DFT results

compound & space group & method & remark & ΔHf [eV atom⁻¹] \\
\hline
AlPS4 & I-4 & DFT (LDA) & - & -0.73 \\
tetragonal Co2STe & P-4m2, no. 115 & r2SCAN-L & - & -0.19 \\
monoclinic Ag4SSe3 & Pm, no. 6 & DFT (PBEsol) & - & -0.02 \\
tetragonal GeMoP & P4/nmm, no. 129 & DFT (r2SCAN) & - & -0.07 \\
rhombohedral CsRbS & R-3m, no. 166 & SCAN & doubtful: it includes the strain energy of another functional's geometry & -1.23 \\
rhombohedral Ag2Ga2SSe3 & R3m, no. 160 & DFT (LDA) & - & -0.06 \\
hexagonal BrHOSr & P6_3mc, no. 186 & DFT (LDA) & doubtful: it includes the strain energy of another functional's geometry & -2.30 \\
Lu2SiS & R-3m & DFT (LDA) & doubtful: it includes the strain energy of another functional's geometry & -1.38 \\
RhCu2Al3 & P-3m1 & DFT (PBEsol) & - & -0.53 \\
Ga2Al3N5 & R3m & DFT (PBEsol) & - & -1.10 \\
CoPdSi & F-43m & hybrid DFT (HSE06) & doubtful: it includes the strain energy of another functional's geometry & -0.24 \\
hexagonal AgCu3 & P-6m2, no. 187 & RPA@r2SCAN & - & 0.08 \\
K2ZrF6 & P-31m & hybrid DFT (HSE06) & - & -3.55 \\
cubic CaZrF6 & Fm-3m & RPA@r2SCAN & - & -3.99 \\
Cu3Ni4Ge2 & P-3m1 & MS0 & doubtful: it includes the strain energy of another functional's geometry & -0.16 \\
orthorhombic C4HfV3 & Pmm2, no. 25 & hybrid DFT (HSE06) & - & -0.07 \\